Simulation summary

| Crystal | Case | Method | Remark | Result |
|---|---|---|---|---|
| clean bixbyite Y$_2$O$_3$(111) | top Y atom (originally bonded to 5 O) carrying 1 acnac (the surface has 1 H on its O atoms; acnac = 4-iminopent-2-en-2-olate), surface unit cell of 1.94 nm² | r²SCAN+rVV10 | a state may be metastable | q$_{Bader}$(Y) 2.22 e; sum of the Bader charges of the ligands -0.84 e; outward movement of the Y atom 0.05 Å; shortest bond length between the Y atom and the surface 2.20 Å; number of surface bonds retained by the Y atom 5 |
| YF$_3$(010) | top Y atom (originally bonded to 8 F), surface unit cell of 1.66 nm² | r²SCAN+rVV10 | - | q$_{Bader}$(Y) 2.43 e; shortest bond length between the Y atom and the surface 2.22 Å |